Simulation summary

Na₂CdGeSe₄ [I4̄] was studied in DFT (PBEsol), where its bulk modulus equals 24 GPa.

ZrHf₂S₂Se₄ [P3m1] was studied in PET-OMat-S+D3(BJ) (machine-learned potential), where its bulk modulus equals 41 GPa.

Within DFT (PBEsol), CsRb2KH4 [P4/mmm] is found to have a bulk modulus of 12 GPa.

Within DFT (PBEsol), SnSi₅ [I4̄m2] is found to have a bulk modulus of 81 GPa.

Within hybrid DFT (HSE06), Lu₃FeSb [Pm3̄m] is found to have a bulk modulus of 62 GPa.

PdAuIn₂ [Fm3̄m] was studied in DFT (PBEsol), where its bulk modulus equals 116 GPa.

Ag3SO4F [P-43m] was studied in HISS, where its bulk modulus equals 64 GPa.

ordered VSi₀.₅Ge₀.₅ [P2₁] was studied in PET-OMAD-S (machine-learned potential), where its bulk modulus equals 171 GPa.

Within DFT (PBEsol), LaCaAuAg [F4̄3m] is found to have a bulk modulus of 62 GPa.

Within DFT (PBEsol), ordered W₁.₅Mo₁.₅Al [Pmm2] is found to have a bulk modulus of 254 GPa.

Within PET-OMat-S (machine-learned potential), Ti2Pt2AlSb [I-42d] is found to have a bulk modulus of 137 GPa.

Sc₂FeRuIn₂ [Amm2] was studied in MACE-MPA-0 (machine-learned potential), where its bulk modulus equals 97 GPa.

Ti₂WCu [Fm3̄m] was studied in hybrid DFT (HSE06), where its bulk modulus equals 173 GPa.

CdZn3S3Te [Cm] was studied in Stillinger-Weber (force field), where its bulk modulus equals 81 GPa.

Ge2Al3GaO8 [P1] was studied in DFT (PBEsol), where its bulk modulus equals 50 GPa.

LiYAuTl [F4̄3m] was studied in DFT (PBEsol), where its bulk modulus equals 80 GPa.